Q: What does MACE-MPA-0 (machine-learned potential) give for Cd2SeSO8 [Amm2]?
A: The minimum optical phonon frequency ω_min at the Γ point (imaginary modes negative) is 52.68 cm-1.

Q: What does PET-OMat-S (machine-learned potential) give for KZn2Al2 [No. 139] (remark: doubtful: it relaxed to a cell whose proportions differ from the given one's by over 8%)?
A: The minimum optical phonon frequency ω_min at the Γ point (imaginary modes negative) is 47.86 cm-1.